Calculated properties

Crystal	Symmetry	Case	Theory	Remark	Result
Sn4B2O11	P2/c	-	HSE06 hybrid DFT	-	calculated E_gap 3.29 eV
Ca6Cd2As2S5	R-3m, rhombohedral	-	r2SCAN meta-GGA	-	optical dielectric constant calculated with r2SCAN 6.05
GeSb4Te4	P-3m1, trigonal	-	r2SCAN+D4	-	bulk modulus B 34 GPa
ZrVNi4	F-43m, cubic	-	r2SCAN meta-GGA	-	bulk modulus B 188 GPa
AgReTe4	P21/c	(010) surface	r2SCAN+rVV10	-	E_surf 0.68 J m⁻²
Zn4TiGe2SiN8	P2, monoclinic	-	r2SCAN meta-GGA	-	heat of formation -0.65 eV/atom
ZrTaVIr3Sn2Bi	Cm	(010) surface	r2SCAN meta-GGA	-	E_surf 1.89 J m⁻²
Hg5In2S8	I-4m2, tetragonal	-	r2SCAN+rVV10	-	mass per unit volume 6.51 g/cc; energy relative to competing phases 52 meV/atom; E_coh per atom 2.62 eV/atom
Ga14TcSiN16	Cm	-	r2SCAN meta-GGA	-	mass per unit volume 6.01 g/cc; energy relative to competing phases 131 meV/atom; E_coh per atom 4.52 eV/atom
K3Fe2Co10As36	P-1, triclinic	-	r2SCAN meta-GGA	the magnetic order is undecided	largest atomic magnetic moment 0.13 μB; net magnetization 0.01 T; absolute value of the spin polarization at EF 49 %; ferromagnetic stabilization energy relative to the lowest competing magnetic order 1 meV per magnetic atom
Y4TaN5	I4, tetragonal	-	r2SCAN+rVV10	-	mass per unit volume 7.42 g/cc; energy relative to competing phases 61 meV/atom; E_coh per atom 6.82 eV/atom; Fermi-level density of states 0.22 per eV per atom
La2Pd	C2/m	-	r2SCAN meta-GGA	-	bulk modulus B 39 GPa
α-V2O5(001) surface	Pmmn, orthorhombic	-	the study of adsorption in HSE06 (starting from r2SCAN+rVV10's structures)	-	H adsorption energy (HSE06) -0.76 eV
NiCuAl3	I4mm	-	r2SCAN meta-GGA	-	calculated E_gap 0.00 eV
PuB6O12	R-3, rhombohedral	-	r2SCAN+rVV10	-	heat of formation -2.47 eV/atom
ZnBe3Te4	P3m1, trigonal	-	r2SCAN+rVV10	-	mean atomic volume 23.8 Å³/atom